1. Sn₅AlK (P1): r2SCAN+rVV10 K_0 40 GPa
2. TmZrPtAgSn2 (R3m): r2SCAN+rVV10 K_0 113 GPa
3. Al₉Ni₆ScTb₂ (P6/mmm): r²SCAN K_0 126 GPa
4. In₃Se₄ (Fd3̄m): r²SCAN K_0 52 GPa